First-principles data

At the TM level, the Y-Zn-Al compound YZnAl (space group #194) shows a computed band gap of 0.0 eV.